{"formula": "ordered Hf₀.₂₅Ti₀.₅Zr₀.₂₅O₂", "sg": "I4̄", "xc": "PBEsol+U", "remark": "doubtful: the cell and its end members may not have kept one structure", "energy of mixing from Hf3ZrO8 and Ti3ZrO8 in the I-42m structure [meV/atom]": -48.45}